Simulation summary

* MoCo (R-3m), (10-11) surface: r2SCAN surface energy per unit area 2.96 J m-2
* orthorhombic SmIrIn2 (#63): r2SCAN crystal density 10.63 g/cm^3, energy above the convex hull of competing phases -4 meV atom⁻¹, total DOS at the Fermi energy 0.58 per eV per atom
* Bi2SeS2 (Pnma): DD-r2SCANH with spin-orbit coupling smallest vertical gap relative to the band gap E_g, both from DD-r2SCANH 0.00 eV
* cubic Ti2MoIr (#225), (111) surface: r2SCAN surface energy per unit area 2.91 J m-2
* orthorhombic SbAsS3 (#62), Na_{i}: r2SCAN+rVV10, against HSE06's band edges E_C − E_D 0.57 eV, acceptor level above the VBM 1.33 eV, depth of the defect's deepest level from the nearer band edge 0.57 eV
* rhombohedral Y3ScO6 (#148), start: r²SCAN: GW (G0W0@r2SCAN) calculated bandgap 6.80 eV
* La2NiSnO6 (P21/c), neutral O vacancy: r2SCAN change in total supercell magnetisation on introducing a vacancy 0.00 μB
* Heusler Ni2NbGa, (110) surface: RPBE adsorption energy of atomic hydrogen at the GGA-RPBE level -0.72 eV, RPBE adsorption energy of OH -1.312 eV, RPBE adsorption energy difference ΔE_H − ΔE_OH 0.60 eV
* orthorhombic SrCo2O4 (#59): r2SCAN crystal density 5.58 g/cm^3, energy above the convex hull of competing phases -24 meV atom⁻¹, E_coh 5.12 eV atom⁻¹
* NdMnIrSi2 (I-4m2): r2SCAN (remark: 4f moments left out) total magnetic moment per atom 0.00 μB per atom
* MnSc3O6 (R-3): r2SCAN crystal density 4.12 g/cm^3, energy above the convex hull of competing phases 37 meV atom⁻¹, E_coh 6.61 eV atom⁻¹
* rhombohedral Zr2GeTe (#160): r2SCAN+rVV10 surface energy of the most stable facet and termination 1.30 J m-2, work function ϕ of the energetically favoured termination of the easiest-to-form crystal face 4.97 eV
* geikielite (magnesium metatitanate) (#148): r2SCAN+U crystal density 3.89 g/cm^3, energy above the convex hull of competing phases -18 meV atom⁻¹; vs observed: density = 3.896 g/cm³ (geikielite, rhombohedral, X-ray)
* hexagonal Ir2Sn2Si (#194), (0001) surface: r2SCAN surface energy per unit area 0.71 J m-2
* CoIn11Mo12O48 (Cm): r2SCAN+U maximum magnetic moment on an individual atom 2.58 μB, magnetization 0.11 T, lowest energy among non-FM spin configurations, referenced to FM -2 meV per magnetic atom
* monoclinic CuGaOS (#14): DD-r2SCANH with spin-orbit coupling calculated bandgap 1.57 eV
* monoclinic IrAg8Ge8Si7P24 (#8): r2SCAN atomic volume 20.1 A^3/atom
* BiInTe3 (P21/m): r2SCAN+rVV10 atomic volume 39.0 A^3/atom
* rhombohedral MnPd4Al3 (#166), (11-20) surface: r2SCAN surface energy per unit area 1.39 J m-2
* monoclinic Mn3Ge5Br16 (#12): HSE06 calculated bandgap 3.44 eV
* orthorhombic Ba5Sc6O14 (#36): PBE0 calculated bandgap 5.81 eV
* orthorhombic AgInTeSe (#24): HSE06+D3 formation energy from the elements -0.38 eV atom⁻¹
* dolomite-type CaSn(BO3)2: HSE06 calculated bandgap 5.91 eV
* orthorhombic BaCu5P3 (#63), H_{i}: r2SCAN (remark: in a cell of 36 atoms) binding energy of a single interstitial H atom -0.52 eV, relaxation volume of one H interstitial 7.0 Å³
* monoclinic Ga2(SO4)(TeO3)(OH)2 (#11): r2SCAN+D4 total magnetic moment per atom 0.00 μB per atom
* DyMg4O(BO3)3 (Cm): r2SCAN+rVV10 (remark: 4f moments left out) total magnetic moment per atom 0.00 μB per atom
* orthorhombic SrRh2O4 (#59), (010) surface: r2SCAN surface energy per unit area 1.19 J m-2
* BiTeS (P21/c): r2SCAN+rVV10 total magnetic moment per atom 0.00 μB per atom
* half-Heusler YNiBi, (100) surface, spin polarization neglected: r2SCAN surface energy per unit area 1.19 J m-2
* tetragonal Ba24CrSi7O40 (#119): r2SCAN0 (remark: the magnetic order is undecided) maximum magnetic moment on an individual atom 1.52 μB, magnetization 0.02 T
* tetragonal Zr3Sb (#82): r2SCAN+rVV10 incompressibility 113 GPa
* cubic Mg4Te3Se (#215): a search for surface states (r2SCAN+rVV10) calculated extension of empty surface states into the gap from the conduction band edge 0.00 eV, calculated in-gap extent of occupied surface states above the bulk VBM 0.10 eV, calculated total in-gap energy width of surface states 0.10 eV